First-principles data

At the DFT-PBE level, CaMg4Fe (space group Pmma) shows a formation energy of 0.11 eV per atom.

According to PET-MAD-S 1.6 (machine-learned potential), ScGaAlN3 (space group P3m1) has a formation energy of -1.26 eV per atom.